NiPt6In (P4/mmm), -1% biaxial strain in the (100) plane
functional: r2SCAN
mean atomic volume: 15.1 Å³ per atom

bcc molybdenum, +1.2% uniaxial deformation along [001]
functional: SG4
D(E) averaged from about 0.2 eV below to about 0.2 eV above EF: 0.611 states/eV per atom
average vF: 7.962 10⁵ m/s
ΔE vs. the undeformed cell: 2.923 meV per atom
applied uniaxial stress (σ > 0 for tension): 5.035 GPa

MgPd3 (Pmmn, no. 59)
functional: PBEsol
remark: doubtful
refractive index n (λ = 589 nm): 2.629

Cu3O2 (R-3m, no. 166)
functional: HSE06
magnetic moment: 0.20 Bohr magnetons per atom

CrIr2Ni9 (P4/mmm, no. 123)
functional: optB88-vdW
remark: doubtful: it includes the strain energy of another functional's geometry
enthalpy of formation: 0.03 eV atom⁻¹

LT-TiPtGe
functional: DD-r2SCANH
computed min. direct gap: 2.334 eV

layered lithium niobite
functional: mTASK
electron band mass: 1.57 mₑ

Pd3Au2Ga2 (C2/m)
functional: PBEsol
remark: without LO-TO splitting
highest phonon wavenumber at q = 0 (without LO–TO splitting): 216 cm⁻¹

LaCuPb (P6_3mc, no. 186), under biaxial strain of +1.5% in the (10-10) plane, other dimensions fixed
functional: HSE06
computed energy gap: 0.00 eV

Fe2MnNi (Fm-3m, no. 225)
functional: SevenNet-l3i5 (machine-learned potential)
remark: without LO-TO splitting
highest phonon wavenumber at q = 0 (without LO–TO splitting): 278 cm⁻¹

Ca3SnF2 (Cmcm)
functional: AM05
remark: doubtful: it includes the strain energy of another functional's geometry
enthalpy of formation: -2.31 eV atom⁻¹

CsSrBi (P4/nmm)
functional: LDA
bulk modulus B: 17 GPa

Mo2ReS4Se2 (Cm), at 4 GPa
functional: r2SCAN+rVV10
computed energy gap: 0.00 eV

CoPd5 (P-6m2, no. 187), +1.6% (0001) biaxial strain
functional: PBEsol
mean atomic volume: 14.3 Å³ per atom

fluorotribromomethane (Pnma, no. 62), under an applied pressure of 6 GPa
functional: HSE06+D3
lattice parameter a: 7.618 angstrom
unit-cell edge length b: 8.947 angstrom
c: 5.956 angstrom
mass per unit volume: 4.430 g/cc
nearest-neighbor distance averaged over all atoms: 1.682 angstrom

HfVSnS6 (P3m1), spins alternating (10-10) planes
functional: LDA
computed energy gap: 0.00 eV